detailed balance with unit sticking on optB88-vdW//rev-vdW-DF2 run on CH2CHNCH2 adsorbed on the Al-terminated NiAl(100) surface (remark: the same calculation in rev-vdW-DF2 missed its lab check on binding energies) finished: log10(k_des/s⁻¹) at 200 °C = -17.1, log10(k_des/s⁻¹) at 300 °C = -10.9, log10(k_des/s⁻¹) at 400 °C = -6.5
r2SCAN-D4/SMD//B3LYP-D4 run on the aqueous cleavage of the Si-F bond of Si(SiH3)3-F (a cluster model of silicon after a halogen's etch) by acid hydrolysis with H3O⁺, 6 further explicit waters, etchant at 1 mol/L, direct path with no adduct (remark: this method missed its lab check; the change with temperature is unreliable; probably too high, as the hydronium must stay beside the bond) finished: log10 of the Eyring rate constant per bond (s⁻¹) at 80 °C and 1 M etchant = 2.8, log10 of the Eyring rate constant per bond (s⁻¹) at 160 °C and 1 M etchant = 3.1